{"formula": "gas-phase ligand-exchange reaction SiH(CH₃)₃ + Si₂H₆ → SiH₂(CH₃)₂ + CH₃SiH₂SiH₃", "xc": "ωB97X-D3(BJ)", "length of the reacting Si–C bond in the first reactant [angstrom]": 1.87, "Mayer bond index for the Si-C bond that reacts in the first reactant": 1.11, "Hirshfeld partial charge on the Si atom of the first reactant [e]": 0.36, "d(Si–H) of the reacting bond in the second reactant [angstrom]": 1.49, "Mayer bond order of the second reactant's reacting silicon–hydrogen bond": 0.95, "net atomic charge of the reacting Si in reactant 2 by Hirshfeld partitioning [e]": 0.2}
{"formula": "transition state of the gas-phase reaction HfCpCl3 + Si(NH2)4 → Hf(NH2)Cl3 + Si(NH2)3(cyclo[CHCHCHCHCH])", "case": "singlet path, step 2 of 2; second reactant: a molecular model of an amino group; surface modeled: silicon nitride", "xc": "ωB97X-D3(BJ)", "remark": "another of the model's groups binds in the highest saddle, which may lie too low", "distance between the Si and C atoms that become bonded in the reaction [angstrom]": 1.89, "MBO(Si–C) for the bond formed during the reaction": 0.94}
{"formula": "SiH(CH₃)₃ + SiH₂Cl₂ → SiHCl(CH₃)₂ + SiH₂ClCH₃ TS (ligand exchange, gas phase)", "case": "along the singlet reaction coordinate", "xc": "ωB97X-D3(BJ)", "length of the Si-C bond being cleaved [angstrom]": 2.18, "breaking-bond Si-C MBO": 0.50, "length of the Si-Cl bond being cleaved [angstrom]": 2.42, "breaking-bond Si-Cl MBO": 0.56, "length of the forming Si–Cl bond [angstrom]": 2.61, "Mayer's bond order for the nascent silicon-chlorine bond": 0.40}
{"formula": "first transition state in the aqueous cleavage of the Si-C bond of SiF3-CH3 (a cluster model of a low-k organosilicate) by HF2⁻", "case": "2 further explicit waters, etchant at 1 mol/L, associative path; at this point: Si-F forms and H transfer", "xc": "B3LYP-D4/C-PCM", "length of the Si–C bond to the leaving group [angstrom]": 1.822, "imag. freq. (abs. value) [cm^-1]": 68, "length of the forming Si–F bond [angstrom]": 2.765, "angle between the forming bond and the leaving-group bond [degrees]": 80}
{"formula": "gaseous SiEtF3", "xc": "PBE0-D3(BJ)", "Si-C bond distance, center to ligand [angstrom]": 1.834, "Si-F bond distance, center to ligand [angstrom]": 1.580, "q(Si) of the central atom, IAO [e]": 1.93, "QTAIM charge on the central Si [e]": 3.20}
{"formula": "transition state of the gas-phase reaction CoCp(CO) + Si(CH3)(OSiH3)3 → Co(Si(OSiH3)3)(CH3)Cp(CO)", "case": "singlet path; second reactant: a molecular model of a methyl; surface modeled: a low-k organosilicate", "xc": "ωB97X-D3(BJ)", "remark": "another of the model's groups binds in the highest saddle, which may lie too low", "length of the Si-C bond being cleaved [angstrom]": 1.95, "breaking-bond Si-C MBO": 0.81, "length of the forming Co–Si bond [angstrom]": 2.43, "Mayer's bond order for the nascent cobalt-silicon bond": 0.44, "length of the forming Co–C bond [angstrom]": 2.13, "Mayer's bond order for the nascent cobalt-carbon bond": 0.44}
{"formula": "gas-phase transition state leading from Al(CH₃)₃ + Si(NH₂)(OSiH₃)₃ to Al(CH₃)₂(NH₂) + Si(CH₃)(OSiH₃)₃", "case": "singlet path; second reactant: a molecular model of an amino group on oxide; surface modeled: silicon oxynitride", "xc": "ωB97X-D3(BJ)", "length of the forming Si–C bond [angstrom]": 2.24, "Mayer's bond order for the nascent silicon-carbon bond": 0.56}
{"formula": "the second transition state in the aqueous cleavage of the Si-C bond of Si(CH3)2(OH)-CH3 (a cluster model of a low-k organosilicate) by acid hydrolysis with H3O⁺", "case": "3 further explicit waters, etchant at 1 mol/L, dissociative path; at this point: H transfer", "xc": "B3LYP-D4/C-PCM", "length of the Si–C bond to the leaving group [angstrom]": 3.009, "imag. freq. (abs. value) [cm^-1]": 467}
{"formula": "TS2 (Si(NH₂)₃-CH₂SiH₃ + HF, Si–C cleavage, SiCN cluster model, aq.)", "case": "3 further explicit waters, etchant at 1 mol/L, associative path; at this point: Si-O forms and H transfer", "xc": "B3LYP-D4/C-PCM", "length of the Si–C bond to the leaving group [angstrom]": 1.884, "imag. freq. (abs. value) [cm^-1]": 172, "length of the forming Si–O bond [angstrom]": 2.633, "angle between the forming bond and the leaving-group bond [degrees]": 167}
{"formula": "the second transition state in the aqueous cleavage of the Si-C bond of Si(NH2)3-CH2SiH3 (a cluster model of SiCN) by HF2⁻", "case": "3 further explicit waters, etchant at 1 mol/L, associative path; at this point: Si-O forms and H transfer", "xc": "B3LYP-D4/C-PCM", "length of the Si–C bond to the leaving group [angstrom]": 1.897, "imag. freq. (abs. value) [cm^-1]": 149, "length of the forming Si–O bond [angstrom]": 2.755, "angle between the forming bond and the leaving-group bond [degrees]": 83}
{"formula": "second transition state in the aqueous cleavage of the Si-C bond of Si(OH)3-CH=CH2 (a cluster model of a low-k film, as made or after a plasma) by F⁻", "case": "3 further explicit waters, etchant at 1 mol/L, associative path; at this point: Si-C breaks and 2 H transfers", "xc": "B3LYP-D4/C-PCM", "length of the Si–C bond to the leaving group [angstrom]": 2.645, "imag. freq. (abs. value) [cm^-1]": 526}
{"formula": "vapor-phase reaction of SiH₃N(CH₃)₂ with Al(C₂H₅)₃ to form SiH₂(CH₂CH₃)(N(CH₃)₂) and AlH(C₂H₅)₂", "xc": "ωB97X-D3(BJ)", "Si–C internuclear separation for the new bond in the first-listed product [angstrom]": 1.87, "Si-C Mayer BO (bond formed, product 1)": 1.07, "Hirshfeld charge of Si in the first product [e]": 0.35, "r(Al–H) for the bond formed in the second product [angstrom]": 1.60, "Mayer bond order between the newly bonded Al and H atoms in the second product": 0.95, "q_Hirshfeld(Al) in product 2 [e]": 0.54}
{"formula": "Ta(CH₃)₃Cl₂ + SiH₂Cl₂ → Ta(CH₃)₂Cl₃ + SiH₂ClCH₃ TS (ligand exchange, gas phase)", "case": "along the singlet reaction coordinate", "xc": "ωB97X-D3(BJ)", "length of the forming Si–C bond [angstrom]": 2.45, "Mayer's bond order for the nascent silicon-carbon bond": 0.36}
{"formula": "silylation intermediate (Ir(CH₂CHCH₂)(CO)₃ + Si₂H₆ → Ir(SiH₃)(CO)₃ + SiH₃CH₂CHCH₂, gas phase)", "case": "singlet spin state, its reacting bonds limited to the old iridium–carbon and the new iridium–silicon", "xc": "ωB97X-D3(BJ)", "distance between the Si and C atoms that become bonded in the reaction [angstrom]": 3.03, "MBO(Si–C) for the bond formed during the reaction": 0.10}
{"formula": "gaseous SiMe3(SiH3)", "xc": "PBE0-D3(BJ)", "Si-C bond distance, center to ligand [angstrom]": 1.878, "Si-Si distance (centre to ligand) [Å]": 2.347, "q(Si) of the central atom, IAO [e]": 0.90}
{"formula": "gas-phase reaction SiH(CH₃)₃ + N₂H₄ → SiH(CH₃)₂(NHNH₂) + CH₄", "xc": "ωB97X-D3(BJ)", "length of the reacting Si–C bond in the first reactant [angstrom]": 1.87, "Mayer bond index for the Si-C bond that reacts in the first reactant": 1.11, "Hirshfeld partial charge on the Si atom of the first reactant [e]": 0.36, "d(H–N) of the reacting bond in the second reactant [angstrom]": 1.02, "Mayer bond order of the second reactant's reacting hydrogen–nitrogen bond": 0.99}
{"formula": "the intermediate in the aqueous cleavage of the Si-C bond of Si(OH)3-CH2SiH3 (a cluster model of SiC or SiCO) by OH⁻", "case": "no further explicit waters, etchant at 1 mol/L, associative path; at this point: adduct", "xc": "B3LYP-D4/C-PCM", "length of the Si–C bond to the leaving group [angstrom]": 1.901}
{"formula": "gaseous SiMeF2", "case": "name: difluoro(methyl)silicon", "xc": "ωB97X-D3(BJ)", "distance between the silicon and carbon atoms [angstrom]": 1.864, "Si(center)–F(ligand) distance [angstrom]": 1.604, "bond angle ∠(C–Si–F) [degrees]": 109, "bond angle ∠(F–Si–F) [degrees]": 106}
{"formula": "gaseous SiEtF⁺", "case": "doublet, cation of: ethylfluorosilicon", "xc": "ωB97X-D3(BJ)", "Si(center)–C(ligand) distance [angstrom]": 1.891, "distance between the silicon and fluorine atoms [angstrom]": 1.559, "bond angle ∠(C–Si–F) [degrees]": 113}
{"formula": "reactant complex of the gas-phase reaction Mo(MeCp)(CO)2(NO) + Si(NH2)4 → Mo(NH2)(CO)2(NO) + Si(NH2)3(cyclo[C(CH3)CHCHCHCH])", "case": "singlet; second reactant: a molecular model of an amino group; surface modeled: silicon nitride", "xc": "ωB97X-D3(BJ)", "distance between the Si and C atoms that become bonded in the reaction [angstrom]": 4.58, "MBO(Si–C) for the bond formed during the reaction": 0.00}
{"formula": "the second transition state in the aqueous cleavage of the Si-C bond of Si(OH)3-CH3 (a cluster model of a low-k organosilicate) by OH⁻ with N(CH3)4⁺", "case": "3 further explicit waters, etchant at 1 mol/L, its parts already together, associative path; at this point: Si-C breaks and H transfer", "xc": "B3LYP-D4/C-PCM", "length of the Si–C bond to the leaving group [angstrom]": 2.782, "imag. freq. (abs. value) [cm^-1]": 306}
{"formula": "the transition state of the gas-phase reaction RuCp2 + SiF(OSiH3)3 → RuCpF + Si(OSiH3)3(cyclo[CHCHCHCHCH])", "case": "singlet path, step 1 of 2; second reactant: a molecular model of a fluoride; surface modeled: silica", "xc": "ωB97X-D3(BJ)", "distance between the Si and C atoms that become bonded in the reaction [angstrom]": 2.02, "MBO(Si–C) for the bond formed during the reaction": 0.75}
{"formula": "gaseous SiMe2(OMe)⁺", "case": "singlet, cation of: methoxodimethylsilicon", "xc": "ωB97X-D3(BJ)", "Si(center)–C(ligand) distance [angstrom]": 1.816, "distance between the silicon and oxygen atoms [angstrom]": 1.572, "bond angle ∠(C–Si–C) [degrees]": 124, "minimum bond angle θ(C–Si–O) [degrees]": 116, "θ_max(C–Si–O) [degrees]": 121}
{"formula": "gaseous Si(CH2Ph)Cl3⁺", "case": "doublet, cation of: (benzyl)trichlorosilane", "xc": "ωB97X-D3(BJ)", "Si(center)–C(ligand) distance [angstrom]": 1.923, "shortest center-to-ligand Si-Cl distance [angstrom]": 2.000, "max. central atom-ligand distance d(Si-Cl) [angstrom]": 2.013, "minimum bond angle θ(C–Si–Cl) [degrees]": 106, "θ_max(C–Si–Cl) [degrees]": 108, "smallest Cl–Si–Cl valence angle [degrees]": 111}